Simulation summary

Formula  Symmetry  System  Functional  Lowest optical phonon frequency at Γ (imaginary shown as negative) [cm-1]
AlB2-type VB$_{2}$  P6/mmm  [0001], [1$\bar{1}$00] shear strain component = +3%  DFT-LDA  466.7
hexagonal diamond Si  P6$_{3}$/mmc  +2% (11$\bar{2}$0) biaxial strain, out-of-plane dimension fixed  r2SCAN meta-GGA  116.6